Computed values

[r2SCAN on HSE06 geometries] beta-Ga2O3 (C2/m), Al on Ga's site next to Be on Ga's site, charge +1, spin 1, on the Ga site with 4 O at a mean 1.84 Å and the Ga site with 6 O at a mean 2.00 Å, about C1 symmetry, nucleus: O with 1 Be at 1.80 Å and 2 Ga at 2.16 to 2.18 Å, with the most spin: ¹⁷O quadrupole coupling constant = -12.4 MHz, integrated spin magnetization in the atom's Voronoi volume = 0.857 electrons
[PBEsol on HSE06 geometries] monoclinic HfO2 (P21/c), Ca–Nb defect pair (Ca_Hf–Nb_Hf), charge -2, spin 1/2, about C1 symmetry, nucleus: O with 3 Hf at 2.08 to 2.28 Å and 1 Nb at 2.27 Å, 2.27 Å from the atom with the most spin (remark: the sign means little, as η is near 1): ¹⁷O quadrupole coupling constant = -1.04 MHz
[r2SCAN on HSE06 geometries] monoclinic ZrO2, Si–O defect pair (Si_Zr–O_i), charge -1, spin 1/2, about C1 symmetry, nucleus: O with 1 O at 1.99 Å and 3 Zr at 2.16 to 2.17 Å, 1.99 Å from the atom with the most spin (remark: this charge is never the stable one): ¹⁷O quadrupole coupling constant = -5.70 MHz, integrated spin magnetization in the atom's Voronoi volume = 0.446 electrons
[r2SCAN on HSE06 geometries] rutile (TiO2), substitutional Rh on the Ti site, charge 0, spin 1/2, about C2h symmetry, nucleus: O with 3 Ti at 1.94 to 1.98 Å, 4.08 Å from the atom with the most spin, mean of 4 alike, the lower in isotropic coupling's size of 2 such: ¹⁷O quadrupole coupling constant = 1.36 MHz, integrated spin magnetization in the atom's Voronoi volume = 0.004 electrons
[r2SCAN on HSE06 geometries] periclase (MgO), substitutional Co on the Mg site, charge -1, spin 1, about Oh symmetry, nucleus: O with 5 Mg at 2.01 to 2.08 Å and 1 Co at 2.21 Å, 2.21 Å from the atom with the most spin, mean of 6 alike: ¹⁷O quadrupole coupling constant = -0.57 MHz, integrated spin magnetization in the atom's Voronoi volume = 0.020 electrons
[r2SCAN on HSE06 geometries] theta-Al2O3 (C2/m), Ga on Al's site next to Si on Al's site, charge 0, spin 1/2, on the Al site with 4 O at a mean 1.77 Å and the Al site with 4 O at a mean 1.77 Å, about C1 symmetry, nucleus: O with 1 Ga at 1.90 Å and 3 Al at 1.91 to 1.94 Å, 3.37 Å from the atom with the most spin (remark: this charge is never the stable one): ¹⁷O quadrupole coupling constant = -1.72 MHz, integrated spin magnetization in the atom's Voronoi volume = 0.060 electrons
[r2SCAN on HSE06 geometries] hexagonal La2O3, N–vacancy defect pair (N_O–V_La), charge -3, spin 1/2, on the O site with 6 La at a mean 2.73 Å, about C1 symmetry, nucleus: O with 4 La at 2.36 to 2.44 Å, 4.72 Å from the atom with the most spin: ¹⁷O quadrupole coupling constant = -0.28 MHz, integrated spin magnetization in the atom's Voronoi volume = 0.024 electrons